{"formula": "monoclinic zirconium oxide", "case": "Sr_Zr-N_O pair, charge -1, on the O site with 3 Zr at 2.05 to 2.16 Å, atom: Sr with 6 O at 2.29 to 2.64 Å and 1 N at 2.68 Å, part of the defect", "xc": "HSE06 ΔSCF on r2SCAN geometries", "remark": "such values missed their lab check, which had only other elements", "Sr 3d binding energy minus that of strontium substituting for zirconium in charge state -2 [eV]": 1.28}
{"formula": "tetragonal strontium titanium oxide", "case": "Mg_Ti-F_O pair, charge -1, on the O site with 2 Ti at 1.96 Å and 4 Sr at 2.76 Å, atom: Sr with 1 F at 2.60 Å and 11 O at 2.66 to 2.87 Å, 2.6 Å from the defect", "xc": "HSE06 ΔSCF on r2SCAN geometries", "remark": "such values missed their lab check, which had only other elements", "Sr 3d core-level shift relative to the perfect crystal [eV]": 0.19}
{"formula": "monoclinic HfO2", "sg": "P21/c", "case": "Si on Hf's site next to Sr on Hf's site, charge -2, atom: Sr with 8 O at 2.27 to 3.13 Å, part of the defect", "xc": "r2SCAN ΔSCF", "remark": "such values missed their lab check, which had only other elements", "Sr 3d binding energy minus that of strontium substituting for hafnium in charge state -2 [eV]": 0.61, "initial-state contribution to the Sr 3d core-level shift relative to substitutional Sr on the Hf site in charge state -2 [eV]": 0.56, "final-state component of the Sr 3d CLS (vs. Sr_Hf with q = -2) [eV]": 0.05}
{"formula": "hafnium zirconate", "sg": "Pc", "case": "V_O-Sr_Hf pair, polar orthorhombic phase, Hf and Zr in alternate (001) planes, charge -2, on the O site with 2 Hf at 2.04 to 2.13 Å and 1 Zr at 2.17 Å, atom: Sr with 7 O at 2.34 to 2.96 Å, part of the defect", "xc": "r2SCAN ΔSCF", "remark": "such values missed their lab check, which had only other elements", "Sr 3d binding energy minus that of strontium substituting for hafnium in charge state -2 [eV]": 0.16, "initial-state contribution to the Sr 3d core-level shift relative to substitutional Sr on the Hf site in charge state -2 [eV]": 0.43, "final-state component of the Sr 3d CLS (vs. Sr_Hf with q = -2) [eV]": -0.27}